Compound & Case & Functional & Remark & ΔE_seg (bulk Mo substitutional reference, negative = exothermic segregation) [eV] \\
\hline
Zn at the Σ3 (112)[1-10] symmetric tilt grain boundary in bcc Mo & substituting on the most open Mo site, one solute atom per 0.73 nm² & DFT-r2SCAN & this method missed its lab check & 0.00 \\